First-principles data

crystal  symmetry  experiment  functional  shear modulus G [GPa]  elastic modulus [GPa]  negative ratio of transverse to axial strain  mass per unit volume [g/cc]  inverse volume compressibility [GPa]  universal anisotropy
cubic thallium palladium oxide TlPd3O4  Fm-3m  density = 8.83 g/cm³ (cubic, calculated from lattice constant, X-ray density)  r2SCAN  41.3  114  0.38  8.77  161  0.04